monoclinic AgAlTeSe (#6) by PET-MAD-S 1.6 (machine-learned potential) => VRH shear modulus G 13.90 GPa, E_VRH 37.84 GPa, highest phonon frequency at q = 0 for the cell used in the calculation 410.7 cm⁻¹, mixing enthalpy with respect to Pmn21 AgAlTe2 and Pmn21 AgAlSe2 12.07 meV atom⁻¹, Poisson's ratio (Voigt–Reuss–Hill average) 0.361, polycrystalline longitudinal elastic wave velocity vl 3.546 km/s
tetragonal Hf3FeAl4 (#123) by LDA (VWN) => density of states within about 0.2 eV of the Fermi energy 0.722 states/eV per atom
trigonal Zn2Hg2SSe3 (#156) by MACE-MPA-0 (machine-learned potential) => VRH shear modulus G 17.44 GPa, E_VRH 46.74 GPa, elastic stiffness coefficient c11 69.51 GPa, elastic stiffness coefficient c12 37.78 GPa, elastic stiffness coefficient c13 31.81 GPa, elastic stiffness coefficient c33 98.77 GPa
GaB2P2Sb (P3m1) by PBEsol => min. optical phonon freq. at Γ (imag. as negative) 83.38 cm⁻¹, directionally averaged lattice thermal conductivity κL at 300 K 61.20 W/(m K), κL (⊥ c, 300 K) 66.89 W/(m K), c-axis κ_lat at 300 K 49.84 W/(m K), mean phonon thermal conductivity κph at 300 K, excluding phonon-isotope scattering 67.76 W/(m K)